Computed values

crystal	case	functional	remark	s-projected atomic spin population (PAW sphere) [electrons]	p component of the local spin magnetization in the PAW sphere [electrons]
InGaZnO4 in a low-density amorphous state at 4.75 g/cm³	O atom (neighbours Ga at 1.82 Å (which has 4 O), In at 2.14 Å (4 O), In at 2.15 Å (5 O); 2.72 Å from the defect) at an O vacancy (charge +1; the missing O was bonded to 1 In, 1 Ga and 1 Zn; nearest metals In at 1.7 Å, Zn at 1.9 Å, Ga at 2.7 Å, Zn at 2.9 Å and Zn at 3.6 Å)	LAK on r2SCAN geometries	a learned potential made the glass; this form is never the stable one in HSE06	0.010	0.055